HSE06 predicts that Ag1 Ca2 O6 Te1 in No. 1 has a density of states within about 0.4 eV of the Fermi level of 0.221 states/eV per atom. HSE06 gives the (11-20) face of Al6 Co1 Cu2 Ru1 in No. 156 (6.1 Å film) a work function of 4.64 eV. mBEEF predicts that substitutional W on the Sc site in Hf1 N1 Sc1 Zr2 in No. 10 (1 in 6) has a density of states within about 0.4 eV of the Fermi level of 0.805 states/eV per atom. r2SCAN gives substitutional Ru on the Ir site (12-fold site) in Ge1 Ir3 in No. 140 (4.17% Ru) a density of states within about 0.4 eV of the Fermi level of 0.623 states/eV per atom. r2SCAN gives the (110) face of full-Heusler TiFe<sub>2</sub>Si (6.0 Å film) (remark: doubtful) a mean distance to the nearest neighbour of 2.386 Å, a distance between the film's outermost nuclei of 4.135 Å and a shortest distance between two atoms of 2.329 Å. r2SCAN predicts that the (010) face of Al2 Au2 Zn1 in No. 59 (6.5 Å film) has a surface energy of 1.10 J/m2. r2SCAN predicts that O6 Pb1 Sr2 Zr1 in No. 146 (remark: doubtful) has a hole mass (harmonic mean over directions) of 1.161 m_e and a highest zone-centre vibration of the computed cell of 733.5 cm⁻¹. HSE06 predicts that substitutional B on the O site in cubic SrFeO<sub>3</sub> (1 in 24) (remark: doubtful: it includes the strain energy of another functional's geometry) has a substitution energy of -5.24 eV. PBEsol predicts that substitutional Bi on the Sn site (site 2 of 2) in Si3 Sn1 in No. 115 (1 in 6) has a substitution energy of 0.96 eV. r2SCAN gives Au2 Ir1 Zn5 in No. 12 a density of states within about 0.4 eV of the Fermi level of 0.269 states/eV per atom. PBEsol gives Ge3 Mo2 Si3 Ti1 in No. 5 a density of states within about 0.4 eV of the Fermi level of 0.380 states/eV per atom and an energy of mixing from TiMo2Ge6 and TiMo2Si6 in the C222 structure of 26.27 meV/atom. MS-PBEl gives In2 Mg1 Rh3 in No. 164 (remark: doubtful: it includes the strain energy of another functional's geometry) a formation energy of -0.54 eV/atom. LDA gives Au6 Nb1 Zn1 in No. 123 a density of states within about 0.4 eV of the Fermi level of 0.834 states/eV per atom. HSE06 predicts that a neutral P-on-In antisite (site 5 of 7) in In7N2PAs4 in Imm2 (28-atom cell, from the pure elements) (remark: doubtful: it includes the strain energy of another functional's geometry) has a formation energy of 0.65 eV. PBEsol predicts that substitutional Pb on the Si site in Si2 V1 in No. 139 (1 in 18) has a substitution energy of 3.56 eV. HISS predicts that the (100) surface of NaSr3Sb2H in Immm (4.7 Å film) has an ionization potential of 2.83 eV.